Within r²SCAN+D3(BJ), the V_Ti^× defect (next to 6 Al and 6 Ti) in Ti2Al in P-62m (36-atom cell, Al-rich) is found to have an E_f of 2.8 eV.